Simulation summary

We ran vdW-DF3-opt1 on Y4HfRh5 (space group P4/mmm) and found that its density of states within about 0.2 eV of the Fermi level is 0.497 states/eV per atom.

When the (001) surface of MnFe2 (space group Fmmm) (6.0 Å film) is calculated with WC, the density of states within about 0.2 eV of the Fermi level is 1.367 states/eV per atom, the spin polarisation near the Fermi level is 15.13 % and the largest spin moment on one atom is 2.094 μB.

When the (311) face of IrSn2 (space group Fm-3m) (t_film = 3.8 Å) is calculated with DFT-HSE06, the density of states within about 0.2 eV of the Fermi level is 0.479 states/eV per atom.

When the (001) surface of Ta2W (space group Cmcm) (9.2 Å film) is calculated with DFT-r2SCAN, the density of states within about 0.2 eV of the Fermi level is 0.885 states/eV per atom.